Simulation summary

r2SCAN on HSE06 geometries predicts that the (Zr_Al–H_i) defect complex in α-Al2O3 (charge +1, spin 1/2, about C1 symmetry, nucleus: H with 1 O at 1.59 Å and 1 Zr at 1.93 Å, part of the defect and with the most spin) (remark: this charge is never the stable one) has an isotropic ¹H hyperfine coupling a of 1055 MHz, an axial ¹H hyperfine coupling b (A∥ = a + 2b) of 12.7 MHz and a net spin on the atom (in its Voronoi cell) of 0.526 electrons.